compound  space group  system  theory  result
GaPdNiBa  P21/m, #11  2/2 SL  optPBE-vdW  density of states within about 0.4 eV of the Fermi level 0.568 states/eV per atom
Co8N  Fm-3m, #225  -  r²SCAN  density of states within about 0.4 eV of the Fermi level 0.853 states/eV per atom; spin polarisation near the Fermi level -69.99 %; largest spin moment on one atom 2.054 μB
PtCoZr4  I422, #97  -  r²SCAN  density of states within about 0.4 eV of the Fermi level 1.206 states/eV per atom
In3Pt2  P-3m1, #164  -  WC  density of states within about 0.4 eV of the Fermi level 0.262 states/eV per atom
InCuAu4  Cmmm, #65  -  HSE06  density of states within about 0.4 eV of the Fermi level 0.239 states/eV per atom
AgCuRh2Zr8  Pmmm, #47  1/1 SL  AM05  density of states within about 0.4 eV of the Fermi level 0.692 states/eV per atom
InIrPdCa2  Pmmm, #47  1/1 SL  SCAN  density of states within about 0.4 eV of the Fermi level 0.425 states/eV per atom
NbPd  P4/nmm  -  revTPSS  density of states within about 0.4 eV of the Fermi level 0.795 states/eV per atom
LaPd2SbAs  P4/nmm  -  r²SCAN+SOC  density of states within about 0.4 eV of the Fermi level 0.357 states/eV per atom
FeMoTi6  Pm-3, #200  -  r²SCAN  density of states within about 0.4 eV of the Fermi level 1.643 states/eV per atom
Ga4Au2ReFe  P2/m, #10  2/2 SL  HISS  density of states within about 0.4 eV of the Fermi level 0.249 states/eV per atom; spin polarisation near the Fermi level 4.27 %; largest spin moment on one atom 2.558 μB
Mn2FeIr2CoAl2  P-4m2  -  PBEsol  density of states within about 0.4 eV of the Fermi level 0.663 states/eV per atom; spin polarisation near the Fermi level 84.70 %; largest spin moment on one atom 2.826 μB
Y4PTeSe2  P2/m, #10  -  BEEF-vdW  density of states within about 0.4 eV of the Fermi level 0.402 states/eV per atom
V2CSn MAX phase  P63/mmc, #194  -  HSE06  density of states within about 0.4 eV of the Fermi level 0.503 states/eV per atom
ZnCoSc  Imma, #74  -  PBEsol  density of states within about 0.4 eV of the Fermi level 0.864 states/eV per atom
GaCuTa4  I422, #97  -  r²SCAN  density of states within about 0.4 eV of the Fermi level 0.654 states/eV per atom
GaRhMo3V3  R3, #146  1/1 SL  AM05  density of states within about 0.4 eV of the Fermi level 1.108 states/eV per atom
InTlTi6N2  P4/mmm, #123  2/2 SL  vdW-DF  density of states within about 0.4 eV of the Fermi level 1.082 states/eV per atom
Al2Y3Cd  P4/mmm, #123  -  HSE06  density of states within about 0.4 eV of the Fermi level 0.393 states/eV per atom; highest zone-centre vibration of the computed cell 231.9 cm⁻¹
WS2  R-3m, #166  -  rev-vdW-DF2  density of states within about 0.4 eV of the Fermi level 0.403 states/eV per atom
Ti4NiPt  P4/mmm  1 + 1 superlattice  HSE06  density of states within about 0.4 eV of the Fermi level 0.506 states/eV per atom
Ni4PtHf  F-43m, #216  -  r²SCAN  density of states within about 0.4 eV of the Fermi level 0.948 states/eV per atom
Mo3V3Si2  R-3, #148  2/2 SL  TASK  density of states within about 0.4 eV of the Fermi level 0.446 states/eV per atom
NbSeS  P-3m1, #164  2/2 SL  OFR2  density of states within about 0.4 eV of the Fermi level 0.555 states/eV per atom